DFT results

According to rev-vdW-DF2, a two-dimensional (2D) nanosheet of CdCl2-type CoCl$_{2}$ (#166) (1 layer) has a valence band maximum below the vacuum level of 6.38 eV.
At the DFT (PBE) level, a (010) film of LaNiC2 (about 9 Å thick (on the ordered crystal's own axes), with Si for the outermost C) shows a calculated VBM–CBM gap of 0.00 eV.
At the DFT (PBEsol) level, HfCoSi (#216) shows an a of 5.718 Å, a mass per unit volume of 9.431 g/cc, a mean distance to the closest neighbouring atom of 2.476 Å and a minimum atomic pair distance r$_{min}$ of 2.476 Å.
At the rigid-ion Morse (force field) level, the (001) surface of Ruddlesden-Popper Sr2TiO4 (I4/mmm) (6.3 Å film) shows a surface energy σ of 0.68 J/m^2.